First-principles data

Ru3Nb13 (#38) by DFT-r2SCAN → resistivity times mean free path along worst axis 10.0 ×10⁻¹⁶ Ω m²
Sn2Pd4MgSc (#166) by DFT-r2SCAN → resistivity times mean free path along worst axis 12.8 ×10⁻¹⁶ Ω m²
FeRh9Pt2 (P4/mmm) by DFT-r2SCAN → resistivity times mean free path along worst axis 7.72 ×10⁻¹⁶ Ω m², spin polarisation of current 7 %
PuCa5Te6 (#12) by r²SCAN+rVV10 → resistivity times mean free path along worst axis 117 ×10⁻¹⁶ Ω m², spin polarisation of current 27 %
Ni2CoScC (#123) by DFT-r2SCAN → resistivity times mean free path along worst axis 22.1 ×10⁻¹⁶ Ω m², spin polarisation of current 43 %
Ir2HfMg (#123) by DFT-r2SCAN → resistivity times mean free path along worst axis 64.5 ×10⁻¹⁶ Ω m²
Rh4SrB (#191) by DFT-r2SCAN → resistivity times mean free path along worst axis 12.4 ×10⁻¹⁶ Ω m²
LaMgPt (P21/m) by DFT-r2SCAN → resistivity times mean free path along worst axis 40.6 ×10⁻¹⁶ Ω m²
Zn2Rh2B (#127) by DFT-r2SCAN → resistivity times mean free path along worst axis 46.1 ×10⁻¹⁶ Ω m²
InRh6Sc5 (#65) by DFT-r2SCAN → resistivity times mean free path along worst axis 29.8 ×10⁻¹⁶ Ω m²
Cu5Ag (Pmmm) by DFT-r2SCAN → resistivity times mean free path along worst axis 8.07 ×10⁻¹⁶ Ω m²
Bi2In2Sc5 (#64) by r²SCAN+rVV10 → resistivity times mean free path along worst axis 112 ×10⁻¹⁶ Ω m², spin polarisation of current 57 %
TaTi3Sc2N6 (#12) by DFT-r2SCAN → resistivity times mean free path along worst axis 15.1 ×10⁻¹⁶ Ω m²
AuPd2Sc (#123) by DFT-r2SCAN → resistivity times mean free path along worst axis 40.9 ×10⁻¹⁶ Ω m²
PdCu2Se3 (#12) by DFT-r2SCAN → resistivity times mean free path along worst axis 32.9 ×10⁻¹⁶ Ω m²
Tl3Er5 (#140) by DFT-r2SCAN → resistivity times mean free path along worst axis 83.8 ×10⁻¹⁶ Ω m²
CrCu2F6 (#58) by r²SCAN+U → resistivity times mean free path along worst axis 716 ×10⁻¹⁶ Ω m², spin polarisation of current 100 %
Rh2MgSc (#123) by DFT-r2SCAN → resistivity times mean free path along worst axis 12.0 ×10⁻¹⁶ Ω m²
CoZr2As (#38) by DFT-r2SCAN → resistivity times mean free path along worst axis 48.6 ×10⁻¹⁶ Ω m²
In3Ca5 (#140) by DFT-r2SCAN → resistivity times mean free path along worst axis 36.0 ×10⁻¹⁶ Ω m², spin polarisation of current -17 %
UGeSe (#139) by DFT-r2SCAN → resistivity times mean free path along worst axis 117 ×10⁻¹⁶ Ω m²
NbTa2Se4S2 (#156) by r²SCAN+rVV10 → resistivity times mean free path along worst axis 89.6 ×10⁻¹⁶ Ω m², spin polarisation of current 23 %
La2CoNi3 (R-3m) by DFT-r2SCAN → resistivity times mean free path along worst axis 19.1 ×10⁻¹⁶ Ω m²
ZnCuNiBa (#160) by DFT-r2SCAN → resistivity times mean free path along worst axis 37.1 ×10⁻¹⁶ Ω m²
K2Rb2F5 (#64) by DFT-r2SCAN → resistivity times mean free path along worst axis 189 ×10⁻¹⁶ Ω m², spin polarisation of current -100 %
CuPd3La3 (#12) by DFT-r2SCAN → resistivity times mean free path along worst axis 24.7 ×10⁻¹⁶ Ω m²
Sr2Pd3Bi4 (Fmmm) by r²SCAN+rVV10 → resistivity times mean free path along worst axis 28.6 ×10⁻¹⁶ Ω m²
Ru6Ga5Ge (Cmmm) by DFT-r2SCAN → resistivity times mean free path along worst axis 8.34 ×10⁻¹⁶ Ω m²
Ca2Pd4Zn5 (Fmmm) by DFT-r2SCAN → resistivity times mean free path along worst axis 31.4 ×10⁻¹⁶ Ω m²
LiSmSn (P63mc) by DFT-r2SCAN → resistivity times mean free path along worst axis 81.8 ×10⁻¹⁶ Ω m²
CrNi5 (P-62m) by DFT-r2SCAN → resistivity times mean free path along worst axis 13.3 ×10⁻¹⁶ Ω m², spin polarisation of current -2 %
PdTi3C (#63) by DFT-r2SCAN → resistivity times mean free path along worst axis 42.6 ×10⁻¹⁶ Ω m²